1. TS1 for Al–O cleavage by H3PO4 in the Al2O3 cluster model AlCl2(H2O)-OAl(OH)2(H2O) in aqueous solution, 3 further explicit waters, etchant at 1 mol/L, a path on which the metal first binds the new group; at this point: Al-O forms: B3LYP-D4/C-PCM r(Al–O_leaving) 1.793 Å, imag. freq. (abs. value) 109 cm^-1, aluminum–oxygen separation along the forming bond 2.625 Å, angle of the bond being formed to the leaving-group bond 78 °